Relaxed structures from a DFT study of these cases:
- an O vacancy with added NH near the interface of amorphous La2O3 on amorphous SiO2
- an O vacancy near the interface of amorphous La2O3 on amorphous SiO2

They can include metastable forms and reference structures, such as a clean host or a free molecule. Learned potentials proposed many of the starting structures, and made any amorphous part.

A periodic cell (HLa36NO123Si35, charge +6), relaxed in HSE06:
196
Lattice="11 0 0 0 11 0 0 0 26.0342" pbc="T T T"
O 5.908 8.289 0.203
La 1.327 0.787 0.339
O 0.865 8.109 0.312
O 4.756 5.963 0.42
O 2.944 3.287 0.562
La 10.503 6.138 0.563
O 7.437 0.123 0.683
La 8.778 2.959 0.658
O 10.008 0.421 0.864
O 0.279 3.474 0.894
O 2.948 10.341 1.075
La 2.751 7.19 1.305
O 6.174 3.37 1.435
O 8.944 5.057 2.073
La 7.247 9.111 2.3
O 5.356 10.574 2.319
O 0.927 6.109 2.497
O 8.807 2.215 2.838
O 1.491 1.176 2.897
La 2.955 3.604 2.918
La 6.672 5.235 2.876
La 6.439 1.559 2.973
O 2.809 8.254 3.329
La 10.143 0.207 3.367
O 9.408 8.84 3.382
La 3.186 10.614 3.366
O 4.464 5.207 3.729
La 10.316 4.054 3.815
O 6.507 7.524 3.784
O 4.214 2.081 4.062
La 0.384 7.695 4.149
O 7.696 10.876 4.25
O 6.951 3.643 4.641
O 1.607 3.811 4.758
O 0.746 10.103 4.929
La 4.323 7.319 4.96
O 10.391 1.91 5.134
O 10.36 5.68 5.499
La 1.59 1.626 5.595
La 7.836 8.834 5.725
La 5.021 3.651 5.838
La 8.173 1.678 5.953
O 1.84 7.497 6.029
O 3.332 10.802 6.13
O 4.071 5.715 6.559
O 5.711 8.457 6.601
La 1.622 5.273 6.742
O 6.069 1.921 6.965
La 1.631 9.548 6.971
O 7.79 10.642 7.28
O 9.095 8.035 7.525
La 5.248 10.672 7.498
O 1.924 2.875 7.555
O 8.867 3.177 7.621
La 9.102 5.652 7.667
O 0.242 0.107 8.248
O 5.362 4.326 8.58
O 0.025 5.136 8.56
La 4.731 6.592 8.719
O 3.524 9.032 8.716
La 10.804 2.476 8.877
La 9.345 9.946 8.95
La 7.057 2.853 9.12
O 2.759 5.52 9.079
La 3.407 3.249 9.319
O 4.969 1.277 9.405
O 4.673 9.182 9.595
O 8.222 4.854 9.881
O 9.016 1.385 9.988
H 5.142 1.079 10.327
La 1.024 5.894 10.557
O 0.223 8.409 10.569
O 1.298 3.281 10.659
La 2.28 9.297 10.856
O 5.935 6.743 11.065
O 8.357 9.726 11.202
O 2.922 7.272 11.358
La 6.266 8.802 11.616
O 6.315 2.131 11.742
O 3.98 3.591 11.695
O 3.518 0.474 11.827
La 7.942 5.399 11.98
La 8.547 1.181 12.141
N 4.447 10.949 12.414
Si 5.31 3.124 12.52
La 10.053 8.717 12.648
O 10.438 6.253 12.694
La 1.862 2.795 12.77
La 4.181 6.115 12.864
O 0.083 1.423 12.999
O 5.975 4.494 13.014
O 8.817 3.394 13.059
O 1.746 5.12 13.067
O 1.49 9.726 13.064
O 7.956 7.663 13.194
O 4.544 2.297 13.782
Si 0.403 5.637 13.848
O 5.532 7.866 13.793
O 9.46 10.668 13.834
Si 4.634 0.726 14.102
Si 10.532 0.744 14.387
Si 6.988 7.767 14.523
O 3.237 0.163 14.618
Si 9.344 3.461 14.59
O 10.729 4.355 14.582
Si 1.927 10.144 14.56
O 6.045 0.256 14.651
O 0.823 6.777 14.941
O 9.757 1.979 15.133
O 0.733 0.028 15.227
O 2.392 8.818 15.343
O 7.34 9.117 15.338
O 3.411 6.293 15.374
O 8.172 4.095 15.502
O 7.273 6.535 15.517
Si 2.121 7.292 15.777
Si 6.687 10.441 15.96
O 5.553 4.725 16.066
Si 7.148 5.101 16.262
Si 4.152 5.345 16.567
O 7.78 0.337 16.701
O 3.048 4.218 16.889
O 5.414 10.138 16.882
O 2.026 7.258 17.377
O 0.924 2.842 17.689
O 7.551 5.104 17.833
O 4.414 6.334 17.807
Si 8.252 1.109 18.05
O 9.853 1.308 18.065
Si 2.335 3.469 18.147
O 7.516 2.545 18.156
Si 3.292 7.353 18.416
Si 5.146 9.802 18.448
O 3.879 8.828 18.509
O 3.376 2.324 18.593
Si 10.705 2.524 18.716
Si 8.091 3.917 18.814
O 9.709 3.804 18.851
O 6.503 9.112 19.039
O 4.787 0.168 19.222
O 1.946 4.489 19.346
O 7.852 0.294 19.369
Si 3.715 1.242 19.742
O 2.864 6.864 19.864
Si 7.557 9.866 20.021
O 2.368 0.48 20.206
O 0.315 2.139 20.173
O 7.567 4.07 20.344
O 8.972 9.15 20.355
Si 2.461 5.453 20.527
Si 1.046 0.962 21.016
O 4.356 2.081 20.986
O 3.758 4.723 21.144
O 0.332 8.199 21.237
O 10.975 10.781 21.186
Si 10.229 9.373 21.371
O 6.699 10.104 21.373
O 1.433 5.871 21.721
Si 4.372 3.433 21.847
Si 7.418 3.829 21.92
Si 1.323 7.413 22.237
O 2.867 7.989 22.308
O 1.617 1.501 22.443
O 5.849 3.809 22.365
O 8.008 2.394 22.459
O 8.053 5.073 22.747
O 9.604 9.34 22.869
Si 6.302 9.993 22.887
O 3.572 3.176 23.259
O 4.763 9.595 23.251
Si 3.843 8.273 23.53
O 6.485 0.432 23.629
O 7.168 8.861 23.643
Si 2.454 2.044 23.698
Si 7.588 1.635 23.83
O 0.804 7.658 23.764
O 4.815 7.079 24.026
Si 8.729 8.671 24.009
Si 8.266 5.636 24.23
O 8.999 7.097 24.259
O 8.865 0.952 24.609
O 1.35 2.843 24.637
O 3.254 1.064 24.706
O 0.836 10.246 24.762
O 6.978 2.671 24.889
O 2.973 8.631 24.883
Si 1.266 8.748 24.908
O 6.833 5.871 25.035
O 9.19 4.73 25.157
La 5.058 3.79 25.445
Si 5.62 6.916 25.448
O 8.98 9.367 25.465
O 1.62 5.421 25.758
Si 1.532 3.841 25.944
La 4.793 10.512 25.919
Si 8.832 10.931 25.908

A periodic cell (HLa36NO123Si35, charge +6, net moment 2 μB), relaxed in HSE06:
196
Lattice="11 0 0 0 11 0 0 0 26.0342" pbc="T T T"
O 5.89 8.293 0.216
La 1.334 0.767 0.342
O 0.85 8.107 0.297
O 4.752 5.963 0.435
O 2.953 3.256 0.569
La 10.534 6.112 0.563
O 7.439 0.118 0.677
La 8.782 2.949 0.671
O 10.008 0.423 0.863
O 0.286 3.479 0.895
O 2.949 10.28 1.067
La 2.766 7.258 1.289
O 6.184 3.384 1.448
O 8.963 5.051 2.085
La 7.255 9.147 2.324
O 5.351 10.619 2.311
O 0.972 6.128 2.491
O 1.463 1.122 2.87
O 8.806 2.205 2.859
La 2.97 3.701 2.911
La 6.695 5.263 2.872
La 6.429 1.587 2.998
O 2.825 8.267 3.34
La 10.166 0.206 3.373
O 9.417 8.844 3.408
La 3.187 10.61 3.357
O 4.492 5.241 3.741
La 10.304 4.048 3.842
O 6.518 7.548 3.798
O 4.168 2.138 4.083
La 0.398 7.692 4.153
O 7.671 10.863 4.249
O 6.974 3.675 4.634
O 1.601 3.835 4.738
O 0.76 10.104 4.937
La 4.337 7.338 4.97
O 10.432 1.904 5.147
O 10.364 5.69 5.504
La 1.655 1.65 5.553
La 7.859 8.818 5.737
La 5.05 3.677 5.848
La 8.198 1.661 5.954
O 1.846 7.503 6.038
O 3.373 10.783 6.096
O 4.065 5.728 6.56
O 5.734 8.421 6.642
La 1.629 5.281 6.747
O 6.095 1.913 6.928
La 1.656 9.563 6.966
O 7.823 10.634 7.275
O 1.957 2.87 7.539
O 9.105 8.021 7.543
La 5.274 10.671 7.481
O 8.898 3.161 7.619
La 9.109 5.642 7.678
O 0.29 0.056 8.333
O 5.38 4.335 8.548
O 0.04 5.125 8.562
La 4.742 6.614 8.704
O 3.537 9.067 8.734
La 10.83 2.449 8.864
La 9.361 9.917 8.977
La 7.074 2.856 9.12
O 2.769 5.529 9.088
O 5.003 1.298 9.336
La 3.428 3.269 9.318
O 4.684 9.205 9.619
O 8.235 4.863 9.877
O 9.041 1.381 9.989
H 5.032 1.004 10.246
La 1.01 5.886 10.56
O 0.165 8.4 10.578
O 1.308 3.271 10.656
La 2.206 9.308 10.841
O 5.924 6.74 11.056
O 8.344 9.723 11.217
O 2.874 7.297 11.362
La 6.266 8.787 11.619
O 3.628 0.441 11.656
O 6.412 2.331 11.656
O 3.982 3.63 11.704
La 7.927 5.374 11.985
La 8.55 1.207 12.133
N 4.537 10.997 12.347
Si 5.338 3.181 12.5
O 10.423 6.248 12.701
La 10.026 8.713 12.676
La 1.865 2.8 12.763
La 4.149 6.137 12.865
O 0.086 1.438 13.017
O 8.835 3.405 13.085
O 5.942 4.549 13.074
O 1.725 5.107 13.08
O 1.448 9.725 13.054
O 7.939 7.64 13.2
O 4.614 2.257 13.72
O 5.519 7.873 13.798
O 9.441 10.693 13.835
Si 0.387 5.646 13.861
Si 4.629 0.698 14.082
Si 10.523 0.754 14.398
Si 6.972 7.75 14.53
Si 1.911 10.156 14.537
O 3.19 0.226 14.558
O 6.015 0.195 14.644
Si 9.343 3.471 14.621
O 10.708 4.392 14.635
O 0.828 6.813 14.921
O 0.715 0.013 15.231
O 9.768 1.991 15.158
O 2.425 8.84 15.312
O 3.404 6.299 15.376
O 7.345 9.093 15.351
O 8.149 4.078 15.524
O 7.246 6.519 15.526
Si 2.126 7.32 15.763
Si 6.671 10.41 15.968
O 5.532 4.711 16.095
Si 7.126 5.088 16.278
Si 4.131 5.347 16.576
O 7.745 0.335 16.701
O 3.018 4.227 16.891
O 5.397 10.099 16.886
O 2.015 7.299 17.362
O 0.911 2.824 17.688
O 7.538 5.1 17.847
O 4.389 6.342 17.812
Si 8.232 1.103 18.049
O 9.833 1.298 18.058
Si 2.319 3.458 18.145
O 7.499 2.54 18.167
Si 3.268 7.36 18.421
Si 5.138 9.791 18.461
O 3.372 2.319 18.579
O 3.866 8.829 18.55
Si 10.69 2.508 18.713
Si 8.081 3.911 18.823
O 9.698 3.791 18.852
O 6.497 9.102 19.046
O 4.79 0.172 19.215
O 7.843 0.284 19.369
O 1.927 4.462 19.357
Si 3.713 1.244 19.735
O 2.816 6.849 19.853
Si 7.555 9.857 20.023
O 2.368 0.48 20.2
O 0.299 2.119 20.17
O 8.973 9.142 20.348
O 7.564 4.068 20.355
Si 2.441 5.437 20.528
Si 1.044 0.952 21.013
O 4.354 2.086 20.976
O 3.749 4.723 21.143
O 0.33 8.184 21.228
O 10.981 10.764 21.186
Si 10.229 9.359 21.366
O 6.703 10.094 21.378
O 1.418 5.852 21.726
Si 4.365 3.433 21.846
Si 7.41 3.828 21.93
Si 1.318 7.398 22.231
O 2.867 7.965 22.303
O 1.615 1.494 22.44
O 5.839 3.812 22.37
O 7.995 2.39 22.466
O 8.043 5.069 22.762
O 9.599 9.324 22.862
Si 6.301 9.981 22.891
O 4.762 9.58 23.245
O 3.568 3.167 23.258
Si 3.839 8.259 23.527
O 6.481 0.42 23.634
Si 2.454 2.03 23.696
O 7.167 8.851 23.652
Si 7.581 1.628 23.837
O 0.793 7.651 23.753
O 4.811 7.071 24.037
Si 8.731 8.662 24.011
Si 8.263 5.632 24.245
O 9.001 7.089 24.267
O 8.865 0.95 24.607
O 1.354 2.826 24.642
O 3.256 1.048 24.701
O 0.828 10.244 24.748
O 6.967 2.658 24.901
O 2.96 8.623 24.869
Si 1.254 8.745 24.893
O 6.832 5.874 25.053
O 9.183 4.72 25.17
La 5.057 3.792 25.452
Si 5.615 6.916 25.462
O 8.988 9.365 25.461
O 1.653 5.405 25.757
Si 1.548 3.826 25.946
La 4.805 10.516 25.917
Si 8.835 10.928 25.904
